- Ge2 Hf1 Pt4 Y1 in P-6m2: HSE06 hybrid DFT theoretical bandgap 0.00 eV
- Mg2 S1 Te4 Zn3 in R3m, ε_biax = +0.5% in the (11-20) plane: HSE06 hybrid DFT theoretical bandgap 2.07 eV
- BaCaPtGa in R3m: HSE06 hybrid DFT theoretical bandgap 0.00 eV
- Co1 Cu1 Ru1 Ta1 in F-43m: r2SCAN+rVV10 theoretical bandgap 0.00 eV